{"formula": "wurtzite GaN", "sg": "P63mc", "case": "Mn on Ga's site next to a vacancy of Ga, charge +1, spin 2, about C1 symmetry, nucleus: N with 3 Ga at 1.93 Å, 3.89 Å from the atom with the most spin", "xc": "HSE06", "remark": "a state with opposed spins is lower; the ground state is unsure", "nitrogen-14 hyperfine interaction tensor eigenvalue closest to zero [MHz]": -0.11, "¹⁴N principal hyperfine coupling constant (middle by magnitude) [MHz]": -0.27, "A(¹⁴N) principal value (largest in magnitude) [MHz]": 28.2, "core-polarization contribution to the ¹⁴N isotropic hyperfine coupling constant [MHz]": -9.64}
{"formula": "gas-phase protolysis MoH2(EtCp)2 + CH3OH → MoH(CH3O)(EtCp)2 + H2", "xc": "ωB97X-D3(BJ)", "298 K reaction entropy at 1 bar [J/(mol K)]": -74.3, "change in zero-point energy on reaction [kJ/mol]": -15.8}
{"formula": "clean Re(0001)", "case": "ordered monolayer of the amine C8H19N (R-NH2 → RNH2*, R = octyl)", "xc": "rev-vdW-DF2", "remark": "not checked against measurements; a small difference, which magnifies errors", "incremental reaction energy per added molecule (3.81 → 4.36 nm⁻², negative if exothermic) [eV]": -0.7, "incremental reaction energy per added molecule (4.36 → 5.08 nm⁻², negative if exothermic) [eV]": -1.2}
{"formula": "In-Ga-O in the amorphous phase (In:Ga at. ratio 1:2)", "case": "O atom (bonded to 3 Ga at 1.81 to 2.10 Å), melt-quench model no. 7, without defects", "xc": "r²SCAN", "remark": "such values missed their lab check; a learned potential made the glass", "C_Q (e²qQ/h) of ¹⁷O [MHz]": 5.59, "electric-field-gradient (EFG) asymmetry η": 0.62}
{"formula": "ordered Hf0.5Zr0.5O2", "sg": "Pc, No. 7", "case": "tungsten dopant on a hafnium site neighboring interstitial oxygen, polar orthorhombic phase, Hf and Zr in alternate (001) planes, charge -2, spin 1, about C1 symmetry, nucleus: Hf with 7 O at 2.05 to 2.24 Å, 3.5 Å from the atom with the most spin", "xc": "PBEsol on HSE06 geometries", "atomic spin population (Voronoi partitioning) [electrons]": 0.008}
{"formula": "the aqueous cleavage of the In-As bond of InCl2(H2O)-AsH2 (a cluster model of InAs) by H3PO4", "case": "3 further explicit waters, etchant at 1 mol/L, a path on which the metal first binds the new group", "xc": "r²SCAN-D4/SMD//B3LYP-D4", "remark": "this method missed its lab check; the change with temperature is unreliable; the metal has fewer neighbors than in many solids, so may react far more easily than its film; the metal may hold too few waters; ωB97M-V's barriers on metals are below measured ones", "log₁₀(k_TST/s⁻¹) per bond (80 °C, [etchant] = 1 M)": 3.7, "log₁₀(k_TST/s⁻¹) per bond (160 °C, [etchant] = 1 M)": 4.2}
{"formula": "α-quartz SiO2", "sg": "P3221", "case": "Sn on Si's site next to interstitial Li, charge 0, spin 1/2, about C1 symmetry, nucleus: O with 1 Si at 1.59 Å and 1 Sn at 1.96 Å, 1.96 Å from the atom with the most spin", "xc": "DD-PBE0 on HSE06 geometries", "¹⁷O A_iso [MHz]": -77.3, "A_dip(¹⁷O) (A∥ = A_iso + 2A_dip) [MHz]": -16.7, "¹⁷O quadrupole coupling constant [MHz]": -4.40, "atomic spin population (Voronoi partitioning) [electrons]": 0.098}
{"formula": "a (100) superlattice of rutile TiO2 and GeO2", "case": "5 and 1 cation planes in turn, stress-free, space group P2/m, the ideal rutile cell's axes", "xc": "r²SCAN+rVV10", "remark": "this method missed its lab check; undoped rutile TiO2 comes out much too soft", "soft phonon frequency for polarization along a [cm⁻¹]": 151, "relative contribution of the soft mode to the lattice dielectric constant along a": 0.10, "Δε_soft/ε_ion along b": 0.17}